DFT results

vdW-DF2 predicts that the (010) surface of ZnAs in Pbca (3.7 Å film) has a VBM depth below vacuum of 4.88 eV.

DFT-LDA predicts that the (100) surface plane of gamma-TaNO (18.7 Å film) has a VBM depth below vacuum of 6.97 eV.

DFT (PBEsol) predicts that the (110) surface plane of tetragonal ordered NaBr0.5Cl0.5 in P4/mmm, no. 123 (8.7 Å film) has a VBM depth below vacuum of 6.55 eV.

HSE06 hybrid DFT predicts that the (11-20) surface plane of rhombohedral Al2CS in R3m, no. 160 (10.4 Å film) has a VBM depth below vacuum of 5.25 eV.

DFT-LDA predicts that the (0001) surface of K3P in P63/mmc (14.6 Å film) has a VBM depth below vacuum of 2.29 eV.

PBE0@PBE predicts that the (100) surface plane of anatase HfO2 (6.0 Å film) has a VBM depth below vacuum of 8.05 eV.

r2SCANh gives the (11-20) surface of CdHfO3 in R3c (11.0 Å film) a VBM depth below vacuum of 7.09 eV.

DFT (PBE) gives a (0001)-oriented film of Ge3N4 (about 8 Å thick, with As for the outermost N) a VBM depth below vacuum of 5.50 eV.

HSE06@PBE predicts that the (010) surface of Ta2O5 in Cmmm (19.5 Å film) has a VBM depth below vacuum of 6.82 eV.

DFT (PBE) predicts that a two-dimensional crystal of PtS2 (under +2% of biaxial strain in its plane) has a VBM depth below vacuum of 6.29 eV.

PBEsol+D3 gives a sheet of As2Te3 in C2/m (2 layers) a VBM depth below vacuum of 4.75 eV.

HSE06@PBE predicts that a two-dimensional crystal of monoclinic ordered Hf0.5Zr0.5S2 in P21/m, no. 11 (1 layer) has a VBM depth below vacuum of 6.91 eV.

DFT (PBEsol) gives the (110) surface plane of tetragonal ordered Sc0.5In0.5N in P4/mmm, no. 123 (11.4 Å film) a VBM depth below vacuum of 3.87 eV.

HSE06@PBE gives the (11-20) surface of InAlN2 in P3m1 (9.9 Å film) a VBM depth below vacuum of 6.07 eV.

HSE06@PBE predicts that the (110) surface plane of stishovite (SiO2) (9.0 Å film) has a VBM depth below vacuum of 9.13 eV. Experiment gives SiO2 (amorphous) an ionisation energy of 9.4 eV.

RPBE predicts that the (110) surface plane of B1 SrTe (9.5 Å film) has a VBM depth below vacuum of 4.19 eV.

r2SCAN meta-GGA gives the (11-20) surface of In3P2As in P3m1 (6.3 Å film) a VBM depth below vacuum of 5.33 eV.

PW91+SOC gives the (0001) surface plane of trigonal Te in P3121, no. 152 (6.0 Å film) a VBM depth below vacuum of 5.63 eV. When Te (P3121) is measured, the ionisation energy is 4.9 eV (photoemission threshold).

PBE+D3 predicts that a two-dimensional crystal of rhombohedral BiSbSe2Te in R3m, no. 160 (2 layers) has a VBM depth below vacuum of 5.31 eV.

PBE+D3(BJ) gives a sheet of Sn2SeS3 in P-3m1 (2 layers) a VBM depth below vacuum of 6.42 eV.

DFT (PBEsol) predicts that the (100) surface plane of monoclinic BaSeS3 in P21/m, no. 11 (16.3 Å film) has a VBM depth below vacuum of 4.78 eV.

DFT (PBEsol) predicts that the (110) surface plane of CsCl-type CsH (16.3 Å film) has a VBM depth below vacuum of 2.85 eV.

DFT (PBE) predicts that As on the S site (As(S)) in a sheet of GaS (under +1.2% of biaxial strain in its plane, 12.5% As) has a VBM depth below vacuum of 5.81 eV.

DFT (PBEsol) gives a neutral S antisite on the W site (S(W)) in a sheet of WSSe (36-atom cell) (remark: doubtful) a VBM depth below vacuum of 4.77 eV.

rev-vdW-DF2 gives the (11-20) surface plane of rhombohedral PbSnSSe in R3m, no. 160 (6.3 Å film) a VBM depth below vacuum of 4.44 eV.

r2SCAN meta-GGA gives Hg on the In site (Hg(In)) in a sheet of ordered In0.25Ga0.75Se (1 in 4) (remark: doubtful) a VBM depth below vacuum of 5.72 eV.

revTPSS predicts that the (010) surface of PbTe in P63/mmc (11.6 Å film) has a VBM depth below vacuum of 4.74 eV. In the lab, PbTe (Fm-3m) shows an ionisation energy of 5 eV (photoemission threshold).

WC predicts that the (010) surface plane of monoclinic SnGeSi4 in Cm, no. 8 (4.0 Å film, hydrogen-capped) has a VBM depth below vacuum of 4.98 eV.

TPSS predicts that a (010)-oriented film of Ga2AlAsSb2 (about 9 Å thick ({100} on the underlying tetragonal axes), with P for the outermost As) has a VBM depth below vacuum of 4.70 eV.

HSE06@PBE predicts that the (11-20) surface plane of trigonal MgHg2S3 in P3m1, no. 156 (4.1 Å film) has a VBM depth below vacuum of 6.55 eV.

PBE+D3 predicts that the (001) surface plane of rock salt ZnO (13.0 Å film) has a VBM depth below vacuum of 5.20 eV. In experiments on ZnO (P63mc), the ionisation energy is 7.7 eV (hole-blocking layer, quoted as HOMO level).

DFT (PBEsol) predicts that a (10-10)-oriented film of ZnS (about 10 Å thick, with O for the outermost S) has a VBM depth below vacuum of 5.67 eV.